Q: What does HSE06 give for orthorhombic GaZnNO (space group Pca21) ([100] axis strained by +3%, remaining dimensions unchanged)?
A: The computed lowest direct band-gap energy E_dir is 2.482 eV.

Q: What does HSE06+D3(BJ) give for C4H5PO4S (space group P-1)?
A: The computed lowest direct band-gap energy E_dir is 4.079 eV.

Q: What does SCAN+rVV10 give for monoclinic AgP3O8 (space group C2/m)?
A: The computed lowest direct band-gap energy E_dir is 3.416 eV.

Q: What does r2SCAN+D3(BJ) give for C6H4F8N2O6 (space group P-1)?
A: The computed lowest direct band-gap energy E_dir is 4.857 eV.

Q: What does HSE06+D3(BJ) give for triclinic C12H24N2Te2 (space group P-1)?
A: The computed lowest direct band-gap energy E_dir is 1.669 eV.

Task: estimate the HSE06 result for trigonal FePtF6 (iron platinum fluoride) (space group P-31c) (spin-unpolarized).
Answer: computed lowest direct band-gap energy E_dir 2.529 eV

Q: What does HSE06 give for BiSbO2Se (space group Cmmm) (-1.5% biaxial strain in the (001) plane)?
A: The computed lowest direct band-gap energy E_dir is 1.622 eV.

Q: What does sX-LDA give for orthorhombic ordered In0.75Ga0.25P0.75As0.25 (space group Amm2)?
A: The computed lowest direct band-gap energy E_dir is 0.522 eV.